Within HSE06, V_N near the SiO2/GaN(1-100) interface (depth 4.4 Å in GaN from interface 1, 4 Ga nearest neighbours) (remark: one site in one model) is found to have a total spin magnetisation in charge state +2 of 1 Bohr magnetons, a closest Ga–Ga distance across the vacancy at charge +2 of 3.53 Å and a Hirshfeld spin moment of the Ga atom carrying the most spin, charge state +2 of 0.15 Bohr magnetons.
Within r2SCAN+rVV10, the etch step *TiF2 + *O + HF(g) + H2O(g) → *TiF2-F + *O-H + H2O(g), where F is shared with Ti (HF splitting its H-F bond over TiF2 and O, with H2O as the proton's relay) on fluorinated anatase TiO2(101), with 5.2 terminal F and 5.2 bridging F per nm² (lateral cell area of 1.16 nm²) (remark: not checked against measurements) is found to have a pre-reaction coadsorption energy of both molecules, negative when bound of -0.97 eV and an energy change of reaction, separated reactants to products after desorption of 0.43 eV.
OH⁻-induced Si–N bond scission at the SiF2-NH unit of the silicon nitride model ring SiF2NH(SiH2NH) in water (3 additional explicit water molecules, 1 M etchant, associative pathway, not the lowest path found) was studied in LC-ωPBE-D3(BJ)/SMD//B3LYP-D4 (remark: this method missed its lab check; ωB97M-V's Si-N barriers are far below those from measured etch rates), where its Gibbs energy of activation at 25 °C taken as the largest increase from the reactants or any preceding minimum equals 46.9 kJ mol⁻¹.
Within PBEsol ΔSCF on r2SCAN+rVV10 geometries, a C atom (bonded to 3 H and N; C-N 1.46 Å) of intact adsorbed SiH2(NMe2)2 on Ru(0001), with a quarter layer of O in hcp hollows (2×2) (coverage 0.99 per nm²) (remark: its lab check passed, but had no case like this; at best metastable, as a reacted form is lower; a bond of the surface opens) is found to have an EB(C 1s) (EF = 0, calibrated to one experimental line) of 285.05 eV.
The H–O complex (H_i–O_i) in baddeleyite-type hafnium(IV) oxide (N↑ − N↓ equivalent to 1 μB at q = +2 and 0 μB at q = +1, higher-lying local minimum at q = +1) was studied in HSE06 (remark: the pair isn't bound at some charges; one vibration describes it poorly; one charge is only metastable; from an extrapolated curve; such barriers missed their lab check, and real ones can be far lower), where its Marcus-theory energy barrier to electron capture, initial charge +2 equals 1.77 eV.
Within HISS, a vacant O site near the interface of orthorhombic-phase Hf0.5Zr0.5O2(100) on amorphous Al2O3 (3.9 Å into the amorphous Al2O3 from interface 2, at a site bonded to 3 Al, Fermi level at the VBM of orthorhombic Hf0.5Zr0.5O2, against O2 molecules) (remark: one site in one model; not converged with the cell's size; not checked against measurements) is found to have an E_f (q = 0) of 6.94 eV.
The reaction O-H* + Ti(NMe2)4 → O-Ti(NMe2)3* + HNMe2 (first ligand exchange) on hydroxylated β-Ga2O3(010) with a terminal-OH coverage of 5.8 per nm² and a bridging-OH coverage of 5.8 per nm² (1.37 nm² slab cell) was studied in RPBE//r2SCAN+rVV10 (remark: not checked against measurements), where its adsorption energy before reaction (negative if bound) equals 1.03 eV, its energy change on going from the separated reactants to the separated products equals -0.08 eV, its best-site reaction energy including product desorption, from separated reactants to separated products (best of the sites found) equals 0.76 eV, its pre-desorption reaction energy, from separated reactants to adsorbed products equals 0.64 eV and its energy cost of desorbing the gaseous product from the surface equals -0.72 eV.
cobalt monoaluminide (space group Pm-3m) (uniaxial deformation normal to the (100) planes, Poisson effect suppressed) was studied in r2SCAN (remark: run without spin, though a magnetic state lies lower at the highest stress), where its lowest normal-mode frequency of a small supercell at tensile strain ε = 18% (centre-of-mass translations omitted, negative for an unstable mode) equals 2.95 THz and its lowest normal-mode frequency of a small supercell at tensile strain ε = 27% (centre-of-mass translations omitted, negative for an unstable mode) equals 1.04 THz.